DFT results

4H-carborundum, aluminum substitutional on silicon next to an arsenic substitutional on silicon (Al(Si)–As(Si)), 4H polytype, charge 0, on the Si site with 4 C at 1.89 to 1.90 Å and the Si site with 4 C at 1.88 to 1.89 Å, atom: As with 4 C at 1.89 to 1.93 Å, part of the defect by r²SCAN ΔSCF (remark: such values missed their lab check) → As 3d core-level binding energy shift relative to substitutional As on the Si site in charge state +1 -0.48 eV, initial-state As 3d binding-energy shift with respect to the As_Si defect with charge +1 -0.48 eV, final-state contribution to the As 3d core-level shift relative to As on the Si site in charge state +1 0.00 eV
cubic yttrium sesquioxide in Ia-3, no. 206, hafnium substitutional on yttrium next to a silicon substitutional on yttrium (Hf(Y)–Si(Y)), charge 0, on the Y site with 6 O at 2.25 to 2.33 Å, atom: O with 1 Hf at 2.05 Å and 2 Y at 2.17 to 2.19 Å, 2.1 Å from the defect by r2SCAN meta-GGA → ground-state Bader charge of O -1.38 e, Bader charge difference Δq of O (defective minus pristine crystal) 0.09 e
amorphous oxide of Ga and Zn in the atomic ratio 2:1, O atom (bonded to 2 Ga and 1 Zn; to 3 Ga and 1 Zn without the defect; 2.83 Å from the defect) at interstitial H (charge -1; as a hydroxyl; nearest metals Zn at 2.3 Å, Ga at 2.4 Å, Ga at 2.5 Å, Ga at 2.7 Å and Ga at 2.8 Å) by HSE06 on r²SCAN geometries (remark: such values missed their lab check; a learned potential made the glass; metals trap two of the electrons; includes a lasting rearrangement of the glass) → oxygen-17 quadrupolar coupling C_Q 5.71 MHz
short-circuited Ti(0001)/wurtzite Zn0.67Mg0.33O(0001)/Ti(0001) capacitor, 8 cation layers thick, ordered alloy with zigzag minority-cation chains, hcp Ti strained to match the film, single domain by r²SCAN+rVV10 (remark: not checked against measurements; an electrode reconstructed; an interface reacted; a band edge is near the Fermi level in r2SCAN+rVV10, so carriers may spill into the film) → out-of-plane electric field in the film (negative when opposite to the polarization) 1.5 MV/cm
orthorhombic Si2N2O (disilicon dinitride oxide) in Cmc21, no. 36, aluminum substitutional on silicon next to a phosphorus substitutional on silicon (Al(Si)–P(Si)), charge +1, spin 1/2, about C1 symmetry, nucleus: Si with 1 O at 1.62 Å and 3 N at 1.70 to 1.76 Å, 1.76 Å from the atom with the most spin by HSE06 hybrid DFT (remark: the isotropic part lacks core polarization) → Si-29 contact hyperfine constant 25.2 MHz, anisotropic ²⁹Si hyperfine constant b (A∥ = a + 2b) 0.19 MHz
As vacancy complexed with F near the interface of coherently strained In0.5Ga0.5As on InP(001), 0.8 Å deep in In0.5Ga0.5As, measured from interface 1 by r2SCAN meta-GGA (remark: one site in one model; one charge is only metastable; the same calculation in HSE06 missed its lab check) → ε(+2/+1) − E_VBM, In0.5Ga0.5As 0.28 eV
zinc blende aluminum monophosphide in F-43m, no. 216, tantalum substitutional on aluminum (Ta(Al)), 1E20 defects/cc, defect charge +2, free-carrier scattering off by HSE06 (partly with r²SCAN force constants) + T-matrix and Boltzmann transport (remark: the same calculation in r2SCAN missed its lab check on dopants that give free carriers; the defect's scattering is probably a little low; from a small supercell, whose images affect the defect strongly) → lattice thermal conductivity suppression (1 − κ_L/κ_L,0) at 300 K 70 %, additional thermal resistivity at 300 K 22 m K/kW
diamond cubic elemental silicon in Fd-3m, no. 227, platinum at a substitutional site next to carbon in an interstitial position (Pt(Si)–C(i)), spin-polarized, total moment 0 μB at charge state 0 and 1 μB at charge state -1, not the lowest-energy structure but a metastable one at charge state 0 by HSE06 hybrid DFT (remark: the same atoms are lower as another defect) → (−/0) acceptor level above the valence band 0.44 eV, (−/0) acceptor level below the conduction band 0.70 eV
GaN capped with Si3N4 on its polar surfaces, Si atom (bonded to 3 N at 1.73 to 1.77 Å and 1 Si at 2.38 Å; 1.4 Å from the defect's centre; 5.7 Å into the amorphous Si3N4 from the interface at the N face (000-1) of GaN) at an N vacancy (charge +1; 5.3 Å into the amorphous Si3N4 from the interface at the N face (000-1) of GaN) in a stack by r²SCAN ΔSCF on HSE06 geometries (remark: atoms' shifts narrowly missed their lab check; one small model of the interface; includes a wider rearrangement of the stack; atoms move off their sites; a bond of the stack has broken; the frozen core made Si's shifts 12% too large in test molecules) → Si 2p BE shift vs. the same atom without the defect -0.39 eV
monoclinic zirconium(IV) oxide in P21/c, no. 14, nickel substitutional on zirconium (Ni(Zr)), spin-polarized, total moment 2 μB at charge state +2 and 1 μB at charge state +1, not the lowest-energy structure but a metastable one at charge state +2 by HISS (remark: the same atoms are lower as another defect; a lower electronic state was found; the carrier changes its orbital on the way; the host also self-traps holes; such barriers missed their lab check, and real ones can be far lower) → Marcus barrier for hole capture in charge state +1 0.05 eV
wurtzite gallium mononitride, lithium substitutional on gallium next to a sulfur substitutional on nitrogen (Li(Ga)–S(N)), net magnetization 1 μB (q = 0), 0 μB (q = -1) by r2SCAN meta-GGA (remark: from an extrapolated curve; such values missed their lab check) → E(q = 0, R_eq of q = -1) − E(q = 0, R_eq of q = 0) 0.29 eV, Huang–Rhys factor S for relaxation in charge state 0 from the geometry of charge state -1 7.4
pristine TiN(100), surface Ti atom (bonded to 5 N, and to I of the adsorbate; level with the adsorbate-free surface's top heavy atom; one of 4 alike) beside intact adsorbed SiI4, adsorbed at an areal density of 0.86/nm² by PBEsol ΔSCF on r²SCAN+rVV10 geometries (remark: its lab check passed, but had no case like this; partly dissociated, with a bond stretched by over 18%; at best metastable, as a reacted form is lower) → ΔE_B(Ti 2p3/2) relative to the substrate line 0.26 eV